Calculated properties

| Crystal | Space group | Case | Method | Calculated band gap [eV] |
|---|---|---|---|---|
| SrAgSi3 | I4mm | - | HSE | 0.0 |
| HfZrO4 | Cmmm | at 9 GPa | r²SCAN | 4.3 |